LiSr3Be3(BO3)3F4 [R3m] was studied in DFT-r2SCAN, where its mean on site force constant (Li) equals 78 N/m, its mean on site force constant (Sr) equals 110 N/m, its mean on site force constant (Be) equals 292 N/m, its mean on site force constant (B) equals 650 N/m, its mean on site force constant (O) equals 362 N/m and its mean on site force constant (F) equals 110 N/m.